Simulation summary

| compound | space group | system | theory | remark | result |
|---|---|---|---|---|---|
| ordered CuGaTe$_{1.5}$S$_{0.5}$ | No. 5 | gallium vacancy | r²SCAN+rVV10 with HSE06 band edges | further charges may be stable | unpaired electron number in the q = -2 state 1; unpaired electron number in the q = -3 state 0.00 |
| ordered Ge$_{0.3125}$Si$_{0.6875}$ | No. 8 | silicon vacancy, at (1.0, 0, 0.5), Wyckoff 2a | r²SCAN with HSE06 band edges | - | unpaired electron number in the q = 0 state 2 |
| AlAsO$_4$ | No. 152 | magnesium at the aluminum position | r²SCAN with HSE06 band edges | further charges may be stable | unpaired electron number in the q = 0 state 1; unpaired electron number in the q = -1 state 0.00 |
| LiScO$_2$ | No. 141 | magnesium at the lithium position | r²SCAN with HSE06 band edges | further charges may be stable | unpaired electron number in the q = +1 state 0.00; unpaired electron number in the q = 0 state 1 |
| Ba8Al10O5(BO3)12 | P-1 | N on O's site, site 2i at 0.2 0.85 0.33 | r²SCAN with HSE06 band edges | further charges may be stable | unpaired electron number in the q = 0 state 1; unpaired electron number in the q = -1 state 0.00 |
| Dy2ZnS4 | Pnma | Zn on S's site, site 8d at 0.17 0.52 0.25 | r²SCAN with HSE06 band edges | further charges may be stable | unpaired electron number in the q = +4 state 0.00; unpaired electron number in the q = +2 state 0.00; unpaired electron number in the q = 0 state 0.00; unpaired electron number in the q = -1 state 1 |
| ordered Cd$_{0.8}$Zn$_{0.2}$S | No. 160 | nitrogen at the sulfur position, at (0, 0, 0.65), Wyckoff 3a | r²SCAN with HSE06 band edges | - | unpaired electron number in the q = +2 state 1; unpaired electron number in the q = +1 state 0.00; unpaired electron number in the q = 0 state 1; unpaired electron number in the q = -1 state 0.00 |
| In$_2$Te$_2$Se | No. 9 | cobalt at the indium position, at (0.05, 0.26, 0.51), Wyckoff 4a | r²SCAN+rVV10 with HSE06 band edges | - | unpaired electron number in the q = 0 state 4; unpaired electron number in the q = -1 state 3 |
| La$_2$Zr$_2$O$_7$ | No. 12 | niobium at the zirconium position | r²SCAN with HSE06 band edges | - | unpaired electron number in the q = +1 state 0.00; unpaired electron number in the q = 0 state 1; unpaired electron number in the q = -1 state 2 |
| Sr$_6$TiO$_8$ | No. 225 | strontium self-interstitial | r²SCAN with HSE06 band edges | further charges may be stable | unpaired electron number in the q = +2 state 0.00; unpaired electron number in the q = +1 state 1 |
| Zn(N$_3$)$_2$ | No. 14 | phosphorus at the nitrogen position, crystallographic site 4e, x/a = 0.41, y/b = 0.57, z/c = 0.82 | r²SCAN+rVV10 with HSE06 band edges | - | unpaired electron number in the q = +1 state 1; unpaired electron number in the q = 0 state 0.00; unpaired electron number in the q = -1 state 1; unpaired electron number in the q = -2 state 0.00 |
| ordered Hg$_{0.25}$Cd$_{0.75}$Te | No. 121 | tellurium antisite on the mercury site | r²SCAN+rVV10 with HSE06 band edges | further charges may be stable | unpaired electron number in the q = +2 state 0.00; unpaired electron number in the q = +1 state 1; unpaired electron number in the q = 0 state 0.00; unpaired electron number in the q = -2 state 0.00 |
| quartz-type BAsO4 | P3121 | C on O's site, site 6c at 0.13 0.72 0.29 | r²SCAN with HSE06 band edges | further charges may be stable | unpaired electron number in the q = +4 state 0.00; unpaired electron number in the q = +2 state 0.00; unpaired electron number in the q = 0 state 0.00; unpaired electron number in the q = -1 state 1; unpaired electron number in the q = -2 state 0.00 |
| ordered Ba$_{0.5}$Sr$_{0.5}$ZnOSe | No. 156 | selenium vacancy, at (0, 0, 0.7), Wyckoff 1a | r²SCAN with HSE06 band edges | - | unpaired electron number in the q = +2 state 0.00; unpaired electron number in the q = 0 state 0.00; unpaired electron number in the q = -1 state 1 |
| BaSr$_4$Au$_2$O$_8$ | No. 139 | barium vacancy | r²SCAN with HSE06 band edges | further charges may be stable | unpaired electron number in the q = -1 state 1; unpaired electron number in the q = -2 state 0.00 |
| β-Ge$_3$N$_4$ | - | carbon at the nitrogen position, 6h site at (0.33, 0.3, 0.25) | r²SCAN with HSE06 band edges | - | unpaired electron number in the q = 0 state 1; unpaired electron number in the q = -1 state 0.00 |